formula	system	functional	remark	net Al growth per cycle (200 °C) [atoms/nm²]	net Cu growth per cycle (200 °C) [atoms/nm²]
thermal ALD of CuAl on Al/Cu-terminated η2-CuAl(001) (axes b < c < a) from [CuI]3, then AlI3, then H2	doses: 10 Pa for 2 s then 100 Pa for 10 s then 100 Pa for 10 s, with 5 s purges	a mean-field microkinetic model on r2SCAN+rVV10//rev-vdW-DF2 (worse than guessing on published processes)	this model missed its lab check; growth may be false or begin too cold, as the functionals may put it too far downhill; growth from the precursor alone may be false; unlimited, CVD-like growth from an endless supply of gas, off the film's composition, with solid CuI favoured	0.00	44